Calculations on AlW3O8 (P-1, no. 2) with r2SCAN+U, with PBEsol+U's ε∞ yield a top of the phonon spectrum at Γ with the LO–TO correction applied of 842 cm^-1 and a highest principal index of refraction of 2.47.
Calculations on GaAsHI (P3m1) with HSE06+D3 yield a V/N of 23.7 Å3/atom.
With r2SCAN+rVV10, we obtain for Ga2SbAs (0 1 0) (Pmn21, no. 31) an ionization potential of 4.70 eV.
Calculations on AcCdPO (P4/nmm) with r2SCAN meta-GGA yield a net spin moment of 0.00 μB/atom.
Calculations on Mg3WO5 (C2/m) with r2SCAN+U yield a modulus of elasticity in shear of 77 GPa and a Young's modulus of 192 GPa.
With r2SCAN meta-GGA, we obtain for Ti3Nb2CN4 (C2/m, no. 12) a ΔEf of -1.50 eV atom⁻¹.
With r2SCAN+rVV10, we obtain for Sc2Si2O7 (scandium pyrosilicate) (P21/c, no. 14) a ΔEf of -3.40 eV atom⁻¹.
With r2SCAN meta-GGA, we obtain for Ca5Sm2Rh (C2/m) a V/N of 38.0 Å3/atom.